- AuPb on amorphous Al2O3: r2SCAN with HSE06 band edges (remark: a learned potential made the glass; doubtful) Schottky barrier to the valence band 4.33 eV
- film of CoSi2 on InAs(110): r2SCAN with HSE06 band edges (remark: this method failed a lab check: a barrier's change between two contacts on one III–V crystal; this method failed a lab check: a barrier's change between two nitrides or other such compounds on Si or Ge) Schottky barrier to the conduction band -0.410 eV, Schottky barrier to the valence band 0.659 eV
- cubic Fe(110)/trigonal GeO2(01-11), lattice match 2: r2SCAN+rVV10 with HSE06 band edges (remark: this method failed a lab check: a barrier's change between two metals on one substrate) Schottky barrier to the conduction band 1.95 eV, Schottky barrier to the valence band 3.48 eV
- trigonal MgBr2(0001)/orthorhombic YCuS2(001) interface: r2SCAN+rVV10 work of separation per unit area 0.196 J/m², minimum interfacial distance 2.66 Å, potential step due to the interface dipole -0.528 eV
- Fm-3m LiCl(100) on Pna21 CdP2(010), fit 2: r2SCAN+rVV10 work of separation per unit area 0.261 J/m², minimum interfacial distance 2.76 Å, potential step due to the interface dipole -0.710 eV
- cubic TaC(100)/monoclinic Ni3Sn4(001) interface: r2SCAN+rVV10 work of separation per unit area 1.74 J/m², minimum interfacial distance 1.96 Å, V_CPD -0.821 eV
- KTaO3/BiSc0.75Ga0.25O3 heterojunction, strained to SrTiO3 (001): a dielectric-dependent hybrid with spin–orbit coupling (remark: this method failed a lab check: barrier for electrons) barrier height for electrons going from KTaO3 to BiSc0.75Ga0.25O3 0.798 eV
- hexagonal Pt2B(10-10)/orthorhombic NiSb2(010) interface: r2SCAN+rVV10 work of separation per unit area 1.83 J/m², minimum interfacial distance 2.54 Å, V_CPD 0.788 eV